{"compound": "Bi2O5", "space_group": "#15", "system": "NM calculation", "method": "GGA-PBE", "volumetric mass density [g/cm^3]": 8.33, "E_coh [eV/atom]": 3.58, "density of states at the Fermi energy [per eV per atom]": 0.13}
{"compound": "Pt3Ru", "space_group": "#221", "method": "r²SCAN", "volumetric mass density [g/cm^3]": 18.93, "E_coh [eV/atom]": 5.80, "density of states at the Fermi energy [per eV per atom]": 0.959}
{"compound": "VKO2", "space_group": "#122", "method": "r2SCAN+U", "volumetric mass density [g/cm^3]": 3.23}
{"compound": "BeBCN3", "space_group": "Cmc21", "method": "r²SCAN", "volumetric mass density [g/cm^3]": 2.57, "energy above the convex hull of competing phases [meV atom⁻¹]": 42, "E_coh [eV/atom]": 6.14}